Computed values

A Zn atom (bonded to 3 O and 1 H; to 4 O without the defect; 1.80 Å from the defect) at an O vacancy with one H 2.3 Å away (charge -1; as H on metal; the missing O was bonded to 1 Ga and 3 Zn; the metals nearest to the vacant site are Zn at 1.3 Å, Ga at 1.5 Å, Zn at 2.0 Å, Zn at 2.4 Å and Zn at 3.5 Å) in non-crystalline Ga-Zn oxide of metal composition Ga:Zn = 1:5 was studied in HSE06 on r2SCAN geometries (remark: such values missed their lab check; a learned potential made the glass; metals trap two of the electrons, and in HSE06 such forms are almost never as stable as charge +1), where its quadrupole coupling C_Q of ⁶⁷Zn equals 49.9 MHz.
A Zn atom (bonded to 4 O; 3.67 Å from the defect) at an O vacancy holding one H (charge +1; as H on metal; the missing O was bonded to 1 In, 1 Ga and 2 Zn; nearest metals Zn at 1.8 Å, Zn at 1.9 Å, In at 2.2 Å, Ga at 2.3 Å and Zn at 3.4 Å) in non-crystalline In–Ga–Zn oxide with [In]:[Ga]:[Zn] = 2:1:3 was studied in LAK on r2SCAN geometries (remark: such values missed their lab check; a learned potential made the glass), where its quadrupole coupling C_Q of ⁶⁷Zn equals -29.8 MHz.
Within LAK on r2SCAN geometries, a Zn atom (bonded to 4 O; 3.63 Å from the defect) at an O vacancy (charge +2; the missing O was bonded to 3 In and 1 Zn; nearest metals Zn at 2.0 Å, In at 2.2 Å, In at 2.6 Å, Zn at 2.8 Å and In at 3.2 Å) in non-crystalline In–Ga–Zn oxide with [In]:[Ga]:[Zn] = 2:1:2 (remark: such values missed their lab check; a learned potential made the glass; the sign means little, as η is near 1) is found to have a quadrupole coupling C_Q of ⁶⁷Zn of 21.2 MHz.
A Zn atom (bonded to 5 O; 3.20 Å from the defect) at interstitial H (charge -1; as a hydroxyl; nearest metals In at 2.5 Å, Zn at 2.5 Å, In at 2.6 Å, In at 2.7 Å and In at 3.0 Å) in amorphous In-Zn oxide (In:Zn = 2:1) was studied in HSE06 on r2SCAN geometries (remark: such values missed their lab check; a learned potential made the glass; it may ionize in a larger cell; metals trap two of the electrons, and in HSE06 such forms are almost never as stable as charge +1), where its quadrupole coupling C_Q of ⁶⁷Zn equals -21.7 MHz.
Within r2SCAN, a Zn atom (bonded to 4 O; 2.39 Å from the defect) at interstitial H (charge +1; as a hydroxyl; nearest metals Zn at 2.4 Å, Zn at 2.4 Å, Zn at 2.5 Å, Zn at 2.8 Å and Zn at 2.8 Å) in amorphous In-Zn oxide (In:Zn = 1:5) (remark: such values missed their lab check; a learned potential made the glass) is found to have a quadrupole coupling C_Q of ⁶⁷Zn of 26.3 MHz and a field-gradient asymmetry η of 0.32.
Within LAK on r2SCAN geometries, a Zn atom (bonded to 5 O; 3.44 Å from the defect) at interstitial H (charge +1; as a hydroxyl; nearest metals Zn at 2.5 Å, Zn at 2.6 Å, Zn at 2.6 Å, Zn at 2.7 Å and Zn at 2.9 Å) in non-crystalline In-Zn oxide of metal composition In:Zn = 1:2 (remark: such values missed their lab check; a learned potential made the glass) is found to have a quadrupole coupling C_Q of ⁶⁷Zn of -11.9 MHz.
A Zn atom (bonded to 4 O at 1.91 to 2.18 Å) in non-crystalline In–Ga–Zn oxide with [In]:[Ga]:[Zn] = 1:2:1 (defect-free quenched configuration #8) was studied in r2SCAN (remark: such values missed their lab check; a learned potential made the glass), where its quadrupole coupling C_Q of ⁶⁷Zn equals 32.3 MHz and its field-gradient asymmetry η equals 0.17.
A Zn atom (bonded to 4 O; 2.53 Å from the defect) at an O vacancy holding two H (charge +2; as one H on metal and a hydroxyl; the missing O was bonded to 1 Ga and 3 Zn; nearest metals Ga at 1.6 Å, Zn at 2.1 Å, Zn at 2.1 Å, Zn at 2.6 Å and In at 3.4 Å) in non-crystalline In–Ga–Zn oxide with [In]:[Ga]:[Zn] = 1:3:6 was studied in r2SCAN (remark: such values missed their lab check; a learned potential made the glass), where its quadrupole coupling C_Q of ⁶⁷Zn equals -28.0 MHz and its field-gradient asymmetry η equals 0.27.
A Zn atom (bonded to 4 O; 3.15 Å from the defect) at an O vacancy holding one H (charge -1; as H on metal; the missing O was bonded to 1 In, 1 Ga and 1 Zn; nearest metals Zn at 1.5 Å, In at 2.1 Å, Ga at 2.5 Å, Zn at 3.3 Å and Zn at 3.4 Å) in non-crystalline In–Ga–Zn oxide with [In]:[Ga]:[Zn] = 5:1:3 was studied in LAK on r2SCAN geometries (remark: such values missed their lab check; a learned potential made the glass; it may ionize in a larger cell; metals trap two of the electrons, and in HSE06 such forms are almost never as stable as charge +1), where its quadrupole coupling C_Q of ⁶⁷Zn equals 20.8 MHz.
Within r2SCAN, a Zn atom (bonded to 4 O; 3.54 Å from the defect) at an O vacancy with one H 2.1 Å away (charge -1; as H on metal; the missing O was bonded to 3 Ga; the metals nearest to the vacant site are Ga at 1.5 Å, Ga at 1.7 Å, Ga at 2.5 Å, Ga at 3.5 Å and Zn at 3.5 Å) in non-crystalline Ga-Zn oxide of metal composition Ga:Zn = 5:1 (remark: such values missed their lab check; a learned potential made the glass; metals trap two of the electrons; the sign means little, as η is near 1) is found to have a quadrupole coupling C_Q of ⁶⁷Zn of -20.4 MHz and a field-gradient asymmetry η of 0.94.
A Zn atom (bonded to 4 O at 1.95 to 2.07 Å) (the lower in coupling of 2 such) in non-crystalline In-Zn oxide of metal composition In:Zn = 1:1 (defect-free quenched configuration #5) was studied in HSE06 on r2SCAN geometries (remark: such values missed their lab check; a learned potential made the glass), where its quadrupole coupling C_Q of ⁶⁷Zn equals -23.7 MHz.
Within r2SCAN, a Zn atom (bonded to 4 O; 2.30 Å from the defect) at an O vacancy (charge +2; the missing O was bonded to 1 In, 1 Ga and 1 Zn; nearest metals Ga at 2.0 Å, Zn at 2.3 Å, In at 2.8 Å, Ga at 3.1 Å and Zn at 3.1 Å) in non-crystalline In–Ga–Zn oxide with [In]:[Ga]:[Zn] = 1:4:1 (remark: such values missed their lab check; a learned potential made the glass; includes a lasting rearrangement of the glass) is found to have a quadrupole coupling C_Q of ⁶⁷Zn of 37.6 MHz and a field-gradient asymmetry η of 0.83.
Within HSE06 on r2SCAN geometries, a Zn atom (bonded to 4 O; 2.45 Å from the defect) at interstitial H (charge +1; as a hydroxyl; nearest metals Zn at 2.4 Å, Zn at 2.5 Å, Zn at 2.7 Å, Zn at 2.8 Å and Ga at 3.1 Å) in non-crystalline In–Ga–Zn oxide with [In]:[Ga]:[Zn] = 3:1:2 (remark: such values missed their lab check; a learned potential made the glass) is found to have a quadrupole coupling C_Q of ⁶⁷Zn of 23.9 MHz.
A Zn atom (bonded to 4 O; 3.17 Å from the defect) at interstitial H (charge -1; as a hydroxyl; nearest metals Zn at 2.5 Å, Zn at 2.6 Å, Zn at 2.7 Å, Zn at 2.7 Å and In at 2.9 Å) in non-crystalline In-Zn oxide of metal composition In:Zn = 1:3 was studied in LAK on r2SCAN geometries (remark: such values missed their lab check; a learned potential made the glass; it may ionize in a larger cell; metals trap two of the electrons, and in HSE06 such forms are almost never as stable as charge +1; includes a lasting rearrangement of the glass), where its quadrupole coupling C_Q of ⁶⁷Zn equals 14.9 MHz.
A Zn atom (bonded to 4 O; 3.48 Å from the defect) at an O vacancy holding one H (charge +1; as H on metal; the missing O was bonded to 2 Ga and 1 Zn; nearest metals Ga at 1.6 Å, Zn at 1.9 Å, Ga at 2.1 Å, Zn at 3.4 Å and Zn at 3.7 Å) in non-crystalline Ga-Zn oxide of metal composition Ga:Zn = 2:1 was studied in HSE06 on r2SCAN geometries (remark: such values missed their lab check; a learned potential made the glass), where its quadrupole coupling C_Q of ⁶⁷Zn equals 36.7 MHz.
A Zn atom (bonded to 4 O; 3.48 Å from the defect) at interstitial H (charge -1; as H on metal; nearest metals In at 1.8 Å, Ga at 2.2 Å, Zn at 2.6 Å, Zn at 2.7 Å and Ga at 2.9 Å) in non-crystalline In–Ga–Zn oxide with [In]:[Ga]:[Zn] = 5:1:6 was studied in LAK on r2SCAN geometries (remark: such values missed their lab check; a learned potential made the glass; usually not the lowest form at this charge; the sign means little, as η is near 1), where its quadrupole coupling C_Q of ⁶⁷Zn equals 27.3 MHz.